DFT results

Formula  Symmetry  System  Theory  Result
Nb2Ta2CN3  I4/mmm, #139  biaxial ε∥ = -1.5%, (001) plane  PET-OMAD-S (machine-learned potential)  E_strained − E_unstrained 11.56 meV atom⁻¹; mean biaxial stress (tension positive) -11.97 GPa
HfSiC2  R3m, #160  biaxial ε∥ = +2.25%, (0001) plane  PBE  E_strained − E_unstrained 12.78 meV atom⁻¹; mean biaxial stress (tension positive) 6.610 GPa
BiSbSe3  -  nanosheet, +4.8% in-plane biaxial strain  PBEsol  E_strained − E_unstrained 32.86 meV atom⁻¹; average in-plane stress (tensile positive) 3.555 N/m
SnHfO4  Cmmm, #65  +2.4% [100] uniaxial strain  optB88-vdW  E_strained − E_unstrained 6.844 meV atom⁻¹; applied uniaxial stress (σ > 0 for tension) 7.097 GPa
Ni2PdPtGe4  Pm, #6  biaxial ε∥ = +1.2%, (001) plane  MACE-MPA-0 (machine-learned potential)  E_strained − E_unstrained 2.193 meV atom⁻¹; mean biaxial stress (tension positive) 1.890 GPa
InScSi2O7  C2, #5  +3% [010] uniaxial strain  PBE  E_strained − E_unstrained 4.545 meV atom⁻¹; applied uniaxial stress (σ > 0 for tension) 4.150 GPa
GeSb2Te4  -  nanosheet, -2% in-plane biaxial strain  PBEsol  E_strained − E_unstrained 6.631 meV atom⁻¹; average in-plane stress (tensile positive) -2.541 N/m
W2MoSi6  C222  +1% biaxial strain in the (001) plane  PBE  E_strained − E_unstrained 3.245 meV atom⁻¹; mean biaxial stress (tension positive) 3.816 GPa